Compound  Symmetry  Case  Functional  Result  expt.
cobalt palladium telluride (CoPd2Te2)  Ibam, no. 72  double counting: fixed, bands: r2scan, kelvin: 600  r2SCAN+DMFT at 600 K with a fixed double counting, paramagnetic  DMFT spectral gap in the paramagnetic state 0.0 eV; mass renormalisation factor within DMFT 1.21; DMFT-calculated electronic heat capacity coefficient per f.u. 5.2 mJ/(mol K²); maximum persistent local magnetic moment along one axis in the paramagnetic state (DMFT) 0.15 μ_B; largest unscreened (instantaneous) local moment along one axis within DMFT 1.41 μ_B  -
ScZr8Co9Ni3Sn9  P31m  -  r2SCAN+DMFT at 600 K with a fixed double counting, paramagnetic  DMFT spectral gap in the paramagnetic state 0.0 eV; largest unscreened (instantaneous) local moment along one axis within DMFT 1.46 μ_B; maximum persistent local magnetic moment along one axis in the paramagnetic state (DMFT) 0.61 μ_B  -
lanthanum iron tin germanide (La2Fe4SnGe3)  Amm2, no. 38  double counting: fixed, bands: pbesol, kelvin: 600  PBEsol+DMFT at 600 K with a fixed double counting, paramagnetic  DMFT spectral gap in the paramagnetic state 0.0 eV; mass renormalisation factor within DMFT 2.09; DMFT-calculated electronic heat capacity coefficient per f.u. 61.7 mJ/(mol K²); maximum persistent local magnetic moment along one axis in the paramagnetic state (DMFT) 0.96 μ_B; largest unscreened (instantaneous) local moment along one axis within DMFT 2.00 μ_B  -
Cr2GaN  P63/mmc  double counting: fixed, bands: r2scan, kelvin: 600  r2SCAN+DMFT at 600 K with a fixed double counting, paramagnetic  DMFT spectral gap in the paramagnetic state 0.0 eV; DMFT local moment m_loc on long timescales 1.83 μ_B; equal-time local moment from DMFT 2.6 μ_B  -
L12 Fe3Pd  Pm-3m  u: 7.0, double counting: fixed, bands: r2scan, kelvin: 600  r2SCAN+DMFT at 600 K with U = 7 eV and a fixed double counting, paramagnetic  DMFT spectral gap in the paramagnetic state 0.0 eV; maximum persistent local magnetic moment along one axis in the paramagnetic state (DMFT) 2.21 μ_B; largest unscreened (instantaneous) local moment along one axis within DMFT 2.59 μ_B  -
V8Mn5Al3  R3m  double counting: fixed, bands: r2scan, kelvin: 600  r2SCAN+DMFT at 600 K with a fixed double counting, paramagnetic  DMFT spectral gap in the paramagnetic state 0.0 eV; maximum persistent local magnetic moment along one axis in the paramagnetic state (DMFT) 0.89 μ_B; largest unscreened (instantaneous) local moment along one axis within DMFT 2.15 μ_B  -
niobium chromium antimonide (Nb3CrSb8)  Pm, no. 6  double counting: fixed, bands: pbesol, kelvin: 600  PBEsol+DMFT at 600 K with a fixed double counting, paramagnetic  DMFT spectral gap in the paramagnetic state 0.0 eV; maximum persistent local magnetic moment along one axis in the paramagnetic state (DMFT) 2.62 μ_B; largest unscreened (instantaneous) local moment along one axis within DMFT 3.17 μ_B  -
Nb4Fe5Ge3  C2/m  double counting: fixed, bands: pbesol, kelvin: 600  PBEsol+DMFT at 600 K with a fixed double counting, paramagnetic  DMFT spectral gap in the paramagnetic state 0.0 eV; mass renormalisation factor within DMFT 2.46; DMFT-calculated electronic heat capacity coefficient per f.u. 123.8 mJ/(mol K²); maximum persistent local magnetic moment along one axis in the paramagnetic state (DMFT) 1.19 μ_B; largest unscreened (instantaneous) local moment along one axis within DMFT 2.08 μ_B  -
CuV2S4  Fd-3m  double counting: fixed, kelvin: 600  r2SCAN+DMFT at 600 K with a fixed double counting, paramagnetic  DMFT spectral gap in the paramagnetic state 0.0 eV  CuV2S4 (spinel, Fd-3m): band gap = 0 eV (a metal, no gap)
La11CoNiSb10Te  P1, no. 1  double counting: fixed, bands: r2scan, kelvin: 600  r2SCAN+DMFT at 600 K with no U on the anions and a fixed double counting, paramagnetic  DMFT spectral gap in the paramagnetic state 0.0 eV; maximum persistent local magnetic moment along one axis in the paramagnetic state (DMFT) 1.19 μ_B; largest unscreened (instantaneous) local moment along one axis within DMFT 1.63 μ_B  -
strontium nickel silicide (SrNi5Si3)  Cmcm, no. 63  double counting: fixed, bands: pbesol, kelvin: 600  PBEsol+DMFT at 600 K with a fixed double counting, paramagnetic  DMFT spectral gap in the paramagnetic state 0.0 eV; mass renormalisation factor within DMFT 1.20; DMFT-calculated electronic heat capacity coefficient per f.u. 11.4 mJ/(mol K²); maximum persistent local magnetic moment along one axis in the paramagnetic state (DMFT) 0.04 μ_B; largest unscreened (instantaneous) local moment along one axis within DMFT 0.98 μ_B  -
Ti2Fe3Al  P63/mmc  double counting: fixed, bands: pbesol, kelvin: 600  PBEsol+DMFT at 600 K with a fixed double counting, paramagnetic  DMFT spectral gap in the paramagnetic state 0.0 eV; mass renormalisation factor within DMFT 2.42; DMFT-calculated electronic heat capacity coefficient per f.u. 101.3 mJ/(mol K²); maximum persistent local magnetic moment along one axis in the paramagnetic state (DMFT) 0.98 μ_B; largest unscreened (instantaneous) local moment along one axis within DMFT 1.99 μ_B  -
NaCaCo2N2  P42/nnm  double counting: fixed, bands: r2scan, kelvin: 600  r2SCAN+DMFT at 600 K with a fixed double counting, paramagnetic  DMFT spectral gap in the paramagnetic state 0.0 eV; maximum persistent local magnetic moment along one axis in the paramagnetic state (DMFT) 1.40 μ_B; largest unscreened (instantaneous) local moment along one axis within DMFT 1.79 μ_B  -
VFeAl intermetallic  Imma, no. 74  double counting: fixed, bands: r2scan, kelvin: 600  r2SCAN+DMFT at 600 K with a fixed double counting, paramagnetic  DMFT spectral gap in the paramagnetic state 0.0 eV; maximum persistent local magnetic moment along one axis in the paramagnetic state (DMFT) 0.90 μ_B; largest unscreened (instantaneous) local moment along one axis within DMFT 1.98 μ_B  -
palladium telluride (Pd3Te2)  Cmcm, no. 63  -  r2SCAN+DMFT at 600 K with a fixed double counting, paramagnetic  DMFT spectral gap in the paramagnetic state 0.0 eV; mass renormalisation factor within DMFT 1.05; DMFT-calculated electronic heat capacity coefficient per f.u. 7.4 mJ/(mol K²); largest unscreened (instantaneous) local moment along one axis within DMFT 0.74 μ_B; maximum persistent local magnetic moment along one axis in the paramagnetic state (DMFT) 0.04 μ_B  -
titanium bismuth nitride (Ti3BiN)  Pm-3m, no. 221  double counting: fixed, bands: r2scan, kelvin: 600  r2SCAN+DMFT at 600 K with a fixed double counting, paramagnetic  DMFT spectral gap in the paramagnetic state 0.0 eV; maximum persistent local magnetic moment along one axis in the paramagnetic state (DMFT) 0.47 μ_B; largest unscreened (instantaneous) local moment along one axis within DMFT 1.62 μ_B  -